Calculated properties

formula & symmetry & functional & enthalpy of formation [eV atom⁻¹] \\
\hline
Mg$_2$AgPd$_3$Zn$_2$ & Fmmm, #69 & PET-OMat-S (machine-learned potential) & -0.53 \\
Pb$_6$STe$_2$Se$_3$ & C2/m, #12 & PBEsol & -0.47 \\